Computed values

| compound | system | method | remark | solution energy (taking up wurtzite BeO and giving off monoclinic HfO2) [eV per Be] | change on doping in the vacuum-level step (face near the dopants minus far face) [eV] |
|---|---|---|---|---|---|
| a free-standing (001) film of 6 cation layers cut from monoclinic (P21/c) HfO2 | 2×1 cell, bare, doped with 1 Be for Hf and 1 O vacancy per 53 Å² cell, dopants in the second cation layer | PBEsol on r2SCAN+rVV10 geometries | not checked against measurements | 1.676 | 0.43 |